First-principles data

formula & system & method & remark & isotropic 73Ge hyperfine splitting constant of the atom bearing the most spin density, in the 0 charge state [MHz] \\
\hline
interstitial H near the interface of GeO2 on Ge(001) & 2.4 Å into the amorphous GeO2 from interface 1, bonded to 1 O at charge +1, bonded to 1 O at charge -1 & HSE06 & one site in one model; the H stays a proton, with its electrons on the stack's own atoms; this method missed its lab check & -161.3 \\